First-principles data

## SrGe2B2O8(001) slab in Pnma, no. 62, top layer SrO3, then 2 B, from the bulk band edges
r2SCAN results
ionization energy: 7.22 eV